Simulation summary

crystal; case; theory; remark; result
amorphous InGaZnO4; "O atom (of a hydroxyl; neighbours Ga at 1.87 Å (which has 5 O), In at 2.10 Å (6 O); H at 0.995 Å; 1.0 Å from the defect) at interstitial H (charge +1; as a hydroxyl; nearest metals Ga at 2.3 Å, In at 2.6 Å, Ga at 2.6 Å, Zn at 2.7 Å and Ga at 2.9 Å), spectral broadening 1 eV, measured ZnO peak used as the energy calibration standard"; LAK with a full core hole on r2SCAN geometries; "such values missed their lab check; a learned potential made the glass"; "onset of the O K-edge absorption (where the cross-section reaches 0.25 Mb) 533.94 eV; centroid of the O K-edge absorption (over 528 to 548 eV) 539.58 eV; peak energy of the O K-edge absorption (the only peak) 538.5 eV"
amorphous In-Ga-Zn-O (In:Ga:Zn = 1:2:1); "O atom (neighbours Ga at 1.81 Å (which has 4 O), In at 2.10 Å (5 O), In at 2.19 Å (6 O); 2.87 Å from the defect) at an O vacancy (charge +2; the missing O was bonded to 1 In, 1 Ga and 1 Zn; nearest metals Zn at 2.1 Å, Ga at 2.7 Å, In at 2.9 Å, Zn at 3.4 Å and Ga at 3.5 Å), spectral broadening 1 eV, measured ZnO peak used as the energy calibration standard"; LAK with a full core hole on r2SCAN geometries; "such values missed their lab check; a learned potential made the glass; includes a lasting rearrangement of the glass"; "onset of the O K-edge absorption (where the cross-section reaches 0.25 Mb) 531.68 eV; centroid of the O K-edge absorption (over 528 to 548 eV) 538.34 eV; peak energy of the O K-edge absorption (1st of 3 peaks) 534.4 eV; peak energy of the O K-edge absorption (2nd of 3 peaks) 539.4 eV; peak energy of the O K-edge absorption (3rd of 3 peaks) 545.4 eV"
amorphous In-Ga-Zn-O (In:Ga:Zn = 1:3:2); O atom (neighbours Ga at 1.82 Å (which has 4 O), Ga at 1.83 Å (4 O), Zn at 2.11 Å (4 O)), melt-quench model no. 2, without defects, 1 eV smearing, energy calibration from the experimental ZnO peak position; r2SCAN with a full core hole; "such values missed their lab check; a learned potential made the glass"; "onset of the O K-edge absorption (where the cross-section reaches 0.25 Mb) 532.20 eV; centroid of the O K-edge absorption (over 528 to 548 eV) 538.73 eV; peak energy of the O K-edge absorption (1st of 4 peaks) 534.5 eV; peak energy of the O K-edge absorption (2nd of 4 peaks) 536.7 eV; peak energy of the O K-edge absorption (3rd of 4 peaks) 542.7 eV; peak energy of the O K-edge absorption (4th of 4 peaks) 546.2 eV"
amorphous In-Ga-Zn-O (In:Ga:Zn = 1:3:6); mean spectrum of 32 random O atoms, 1 eV-broadened spectrum of the pristine material, energy-calibrated to the exp. ZnO peak; LAK with a full core hole on r2SCAN geometries; "such values missed their lab check; a learned potential made the glass"; "onset of the O K-edge absorption (where the cross-section reaches 0.25 Mb) 532.16 eV; centroid of the O K-edge absorption (over 528 to 548 eV) 538.55 eV; peak energy of the O K-edge absorption (the only peak) 534.8 eV"
amorphous In-Ga-Zn-O (In:Ga:Zn = 10:1:1); "O atom (neighbours Ga at 1.90 Å (which has 4 O), In at 2.09 Å (5 O), In at 2.29 Å (6 O), In at 2.29 Å (4 O); 2.69 Å from the defect) at an O vacancy (charge 0; the missing O was bonded to 3 In; nearest metals In at 2.0 Å, In at 2.1 Å, In at 2.3 Å, In at 2.9 Å and Zn at 3.2 Å), spectral broadening 1 eV, measured ZnO peak used as the energy calibration standard"; LAK with a full core hole on r2SCAN geometries; "such values missed their lab check; a learned potential made the glass; it may ionize in a larger cell"; "onset of the O K-edge absorption (where the cross-section reaches 0.25 Mb) 531.50 eV; centroid of the O K-edge absorption (over 528 to 548 eV) 538.25 eV; peak energy of the O K-edge absorption (1st of 3 peaks) 532.5 eV; peak energy of the O K-edge absorption (2nd of 3 peaks) 534.2 eV; peak energy of the O K-edge absorption (3rd of 3 peaks) 537.1 eV"
amorphous In-Ga-Zn-O (In:Ga:Zn = 5:1:6); "O atom (neighbours In at 2.02 Å (which has 5 O), In at 2.19 Å (6 O), In at 2.20 Å (7 O); 2.93 Å from the defect) at an O vacancy (charge +2; the missing O was bonded to 1 In and 3 Zn; nearest metals Zn at 1.8 Å, Zn at 2.4 Å, Zn at 2.5 Å, Zn at 2.9 Å and In at 3.2 Å), spectral broadening 1 eV, measured ZnO peak used as the energy calibration standard"; r2SCAN with half a core hole; "such values missed their lab check; a learned potential made the glass"; "onset of the O K-edge absorption (where the cross-section reaches 0.25 Mb) 530.13 eV; centroid of the O K-edge absorption (over 528 to 548 eV) 538.36 eV; peak energy of the O K-edge absorption (1st of 3 peaks) 532.9 eV; peak energy of the O K-edge absorption (2nd of 3 peaks) 537.9 eV; peak energy of the O K-edge absorption (3rd of 3 peaks) 544.8 eV"
amorphous In-Ga-Zn-O (In:Ga:Zn = 2:1:2); O atom (neighbours Zn at 2.00 Å (which has 4 O), In at 2.13 Å (6 O), In at 2.13 Å (6 O), In at 2.61 Å (6 O)), melt-quench model no. 3, without defects, 1 eV smearing, energy calibration from the experimental ZnO peak position; LAK with a full core hole on r2SCAN geometries; "such values missed their lab check; a learned potential made the glass"; "onset of the O K-edge absorption (where the cross-section reaches 0.25 Mb) 531.31 eV; centroid of the O K-edge absorption (over 528 to 548 eV) 538.21 eV; peak energy of the O K-edge absorption (1st of 3 peaks) 532.8 eV; peak energy of the O K-edge absorption (2nd of 3 peaks) 537.7 eV; peak energy of the O K-edge absorption (3rd of 3 peaks) 539.7 eV"
amorphous In2O3; O atom (neighbours In at 2.05 Å (which has 6 O), In at 2.11 Å (6 O), In at 2.20 Å (6 O), In at 2.23 Å (6 O)), defect-free, quenched sample 4, 1 eV broadening, energy scale calibrated to ZnO's measured peak; LAK with a full core hole on r2SCAN geometries; "such values missed their lab check; a learned potential made the glass"; "onset of the O K-edge absorption (where the cross-section reaches 0.25 Mb) 532.21 eV; centroid of the O K-edge absorption (over 528 to 548 eV) 538.26 eV; peak energy of the O K-edge absorption (1st of 3 peaks) 533.9 eV; peak energy of the O K-edge absorption (2nd of 3 peaks) 537.2 eV; peak energy of the O K-edge absorption (3rd of 3 peaks) 538.5 eV"